In6Al2As7Sb (P3m1), Ge on the As site (GeAs) (site 4 of 7), 14.3% Ge by optB88-vdW (remark: doubtful) -> net spin moment of the cell 0.007 μB, largest spin moment on one atom 0.004 μB
ilmenite-type ZnSiO3, In on the Zn site (InZn), 1 in 8 by r2SCAN+D3(BJ)-ATM (remark: doubtful) -> net spin moment of the cell 0.481 μB, largest spin moment on one atom 0.091 μB
Ba2ScFeO6 (Fm-3m), neutral O self-interstitial (O(i)), 40-atom cell by r2SCAN (remark: not the ground state) -> net spin moment of the cell 12 μB, largest spin moment on one atom 2.420 μB
Ni2GeO4 (I4_1/amd), In on the Ge site (InGe), 1 in 4 by PBEsol -> net spin moment of the cell 15 μB, largest spin moment on one atom 1.506 μB
LiMnPO4 (Cmcm), Al on the Mn site (AlMn), 1 in 4 by BEEF-vdW (remark: not the ground state) -> net spin moment of the cell 14 μB, largest spin moment on one atom 4.294 μB
tetragonal LaVO4, Pt on the vanadium site (Pt(V)), 25% Pt by TPSS -> net spin moment of the cell 1 μB, largest spin moment on one atom 0.418 μB
BaSr2Sc2O6 (I4/mmm), Bi on the Sr site (BiSr), 1 in 6 by optPBE-vdW (remark: doubtful) -> net spin moment of the cell 0.124 μB, largest spin moment on one atom 0.007 μB
BaBePH (P3m1), Cu on the Be site (CuBe), 1 in 9 by r2SCAN (remark: doubtful: the moment doesn't fit the electron count, so bands are partly filled on this k-mesh) -> net spin moment of the cell 0.500 μB, largest spin moment on one atom 0.123 μB
RbNaMg2P2 (P4mm), neutral Na vacancy (VNa), 24-atom cell by DD-RSH-CAM (remark: doubtful) -> net spin moment of the cell 1 μB
K2HN3C3O3 (Cmcm), As on the C site (AsC) (site 2 of 2), 1 in 6 by r2SCAN -> net spin moment of the cell 1 μB, largest spin moment on one atom 0.199 μB
wolframite-type GaTaO4, Ni on the Ga site (NiGa), 25% Ni by PBEsol -> net spin moment of the cell 1 μB, largest spin moment on one atom 0.740 μB
Rh4NiSi2 (R-3m), Al on the Si site (AlSi), 1 in 8 by r2SCAN (remark: doubtful) -> net spin moment of the cell 5.471 μB, largest spin moment on one atom 0.892 μB
GeO2 (I4/m), V substituting for Ge, 25% V by r2SCAN+D3(BJ) -> net spin moment of the cell 1 μB, largest spin moment on one atom 0.887 μB
FeGa5 (I4/mcm), Al on the Fe site (AlFe), 1 in 8 by PBEsol (remark: doubtful) -> net spin moment of the cell 1.934 μB
Ti3InN (Pm-3m), Si on the Ti site (SiTi), 1 in 24 by PBEsol (remark: doubtful: the moment doesn't fit the electron count, so bands are partly filled on this k-mesh) -> net spin moment of the cell 2.996 μB, largest spin moment on one atom 0.104 μB
InGaSTe (P-6m2), As substituting for Te, 1 in 8 by r2SCAN+D3(BJ)-ATM (remark: doubtful) -> net spin moment of the cell 0.000 μB, largest spin moment on one atom 0.000 μB